Calculated properties

| Formula | Symmetry | System | Method | Remark | Result |
|---|---|---|---|---|---|
| Bi4Sb2Se9 | No. 12 | - | N12 | - | hole effective mass m_h* harmonically averaged over directions 0.675 mₑ |
| Ag2HfCl6 | No. 162 | - | r2SCAN+rVV10 | doubtful | hole effective mass m_h* harmonically averaged over directions 1.879 mₑ |
| Ba2SrSnTe4 | Amm2 | - | r²SCAN | - | hole effective mass m_h* harmonically averaged over directions 0.598 mₑ; ΔH_mix relative to Ba3SnTe4 (Pmm2) and Sr3SnTe4 (Pmm2) 12.09 meV per atom |
| AgZnPSO3 | No. 1 | - | PBEsol | doubtful | hole effective mass m_h* harmonically averaged over directions 2.185 mₑ |
| Nb2Mo2O11 | No. 166 | two-dimensional structure, 1 layer | mTASK | doubtful | hole effective mass m_h* harmonically averaged over directions 1.563 mₑ |
| ZrTeS4 | No. 10 | two-dimensional structure, 1 layer | HISS+SOC | doubtful | hole effective mass m_h* harmonically averaged over directions 0.316 mₑ |
| TlAuI6 | No. 12 | - | r²SCAN | - | hole effective mass m_h* harmonically averaged over directions 1.060 mₑ |
| ordered In0.8Al0.2N | No. 119 | - | TASK | - | hole effective mass m_h* harmonically averaged over directions 0.271 mₑ |
| ordered Si0.5Ge0.5O2 | No. 20 | - | PBEsol | - | hole effective mass m_h* harmonically averaged over directions 2.587 mₑ; ΔH_mix relative to SiO2 (P212121) and GeO2 (P212121) 13.58 meV per atom |
| In3GaSc2P6 | C222 | - | PBEsol | - | hole effective mass m_h* harmonically averaged over directions 0.538 mₑ; median optical transition energy E_med 3.492 eV |
| ordered ZnAl0.5In0.5NO | No. 7 | - | r²SCAN | - | hole effective mass m_h* harmonically averaged over directions 0.622 mₑ; median optical transition energy E_med 7.522 eV; ΔH_mix relative to ZnAlNO (Pca21) and ZnInNO (Pca21) 32.34 meV per atom |
| Re2S3Se | P-1 | - | rev-vdW-DF2 | - | hole effective mass m_h* harmonically averaged over directions 1.175 mₑ |
| Rb2PdO2 | No. 71 | - | LDA | - | hole effective mass m_h* harmonically averaged over directions 1.594 mₑ |
| Pb2Mg2As2O8ClF | No. 5 | - | mBJ | doubtful | hole effective mass m_h* harmonically averaged over directions 5.115 mₑ |
| CsKS2 | P-62m | - | PBEsol | doubtful | hole effective mass m_h* harmonically averaged over directions 2.457 mₑ |
| Ca2PbSnO6 | No. 14 | - | SCAN+rVV10 | doubtful | hole effective mass m_h* harmonically averaged over directions 2.047 mₑ |
| KAgReBr6 | No. 149 | - | PBEsol | doubtful | hole effective mass m_h* harmonically averaged over directions 2.447 mₑ |
| SbH4I | No. 129 | - | rev-vdW-DF2 | - | hole effective mass m_h* harmonically averaged over directions 0.742 mₑ; Hill shear modulus 8.31 GPa; E_Hill 21.29 GPa; elastic modulus C11 28.28 GPa; elastic modulus C12 3.62 GPa; elastic modulus C13 14.86 GPa |
| ordered Mg0.875Zn0.125Se0.125Te0.875 | No. 25 | - | optPBE-vdW | - | hole effective mass m_h* harmonically averaged over directions 0.438 mₑ; ΔH_mix relative to Mg8SeTe7 (Pmm2) and Zn8SeTe7 (Pmm2) 4.374 meV per atom |
| Cd2Al8Sb2AsP5Se2 | No. 6 | - | PBEsol | - | hole effective mass m_h* harmonically averaged over directions 0.308 mₑ; ΔH_mix relative to CdAl4SbAs3Se (Pm) and CdAl4SbP3Se (Pm) -0.163 meV per atom |
| K4AgAuBr10 | No. 99 | - | LAK | - | hole effective mass m_h* harmonically averaged over directions 0.374 mₑ |
| Rb5AgAs2 | R-3m | - | MS1 | - | hole effective mass m_h* harmonically averaged over directions 1.365 mₑ |
| WSTe | R3m | sheet, 1 layer | LDA | - | hole effective mass m_h* harmonically averaged over directions 4.667 mₑ |
| Bi5AsSb2Se4Te8 | No. 6 | - | rev-vdW-DF2 | - | hole effective mass m_h* harmonically averaged over directions 0.167 mₑ |
| ordered HfS0.5Se1.5 | No. 11 | two-dimensional structure, 2 layers | GLLB-SC | - | hole effective mass m_h* harmonically averaged over directions 0.232 mₑ |
| CdZn2HgSe4 | I-4 | - | TASK | - | hole effective mass m_h* harmonically averaged over directions 0.281 mₑ |
| KInSbH | No. 160 | - | LDA | doubtful | hole effective mass m_h* harmonically averaged over directions 0.179 mₑ |
| ordered AgCl0.5I0.5 | No. 122 | - | GFN1-xTB (tight binding) | - | hole effective mass m_h* harmonically averaged over directions 1.135 mₑ; Hill shear modulus 7.13 GPa; E_Hill 20.19 GPa; elastic modulus C11 44.25 GPa; elastic modulus C12 35.49 GPa; elastic modulus C13 37.65 GPa |
| LiBa2CuP2 | No. 187 | - | HLE16 | - | hole effective mass m_h* harmonically averaged over directions 0.321 mₑ |
| Cs2BaCdHgS4 | No. 8 | - | PBEsol | doubtful | hole effective mass m_h* harmonically averaged over directions 1.494 mₑ |
| Li2Ba2ThS5 | C2/m | - | r²SCAN | - | hole effective mass m_h* harmonically averaged over directions 0.761 mₑ |
| NaAu3Co4O8 | No. 44 | - | r²SCAN | doubtful | hole effective mass m_h* harmonically averaged over directions 3.345 mₑ |